Within N12-SX, BaSnF4 [P4/mmm] is found to have a calculated energy band gap of 4.09 eV.